Calculated properties

Calculations on a bilayer of H-WSTe (S-W-Te from the bottom) on H-WSTe (Te-W-S from the bottom) in AbA BaB stacking (stacking sequence read from the bottom up, capital letters denote anions) with rev-vdW-DF2 (remark: not checked against measurements) yield an interlayer C-mode frequency (rigid-layer approximation) of 13.3 cm⁻¹ and an interlayer breathing mode frequency in the rigid-layer approximation of 27.8 cm⁻¹.

Calculations on two GaSe-type Ga2SSe layers, S-Ga-Ga-Se (from the bottom) on Se-Ga-Ga-S (from the bottom), AbbA BaaB stacked (stacking sequence read from the bottom up, capital letters denote anions) with optB86b-vdW (remark: not checked against measurements) yield an interlayer C-mode frequency (rigid-layer approximation) of 14.3 cm⁻¹ and an interlayer breathing mode frequency in the rigid-layer approximation of 28.3 cm⁻¹.

Calculations on two GaSe-type In2SeTe layers, Te-In-In-Se (from the bottom) on Se-In-In-Te (from the bottom), AbbA BaaB stacked (stacking sequence read from the bottom up, capital letters denote anions) with rev-vdW-DF2 (remark: not checked against measurements) yield an interlayer C-mode frequency (rigid-layer approximation) of 11.8 cm⁻¹ and an interlayer breathing mode frequency in the rigid-layer approximation of 22.1 cm⁻¹.

With rev-vdW-DF2, we obtain for a parallel bilayer of Bi2Te3 in AbCaB CaBcA stacking (stacking sequence read from the bottom up, capital letters denote anions) (remark: not checked against measurements) an interlayer C-mode frequency (rigid-layer approximation) of 14.9 cm⁻¹ and an interlayer breathing mode frequency in the rigid-layer approximation of 18.4 cm⁻¹.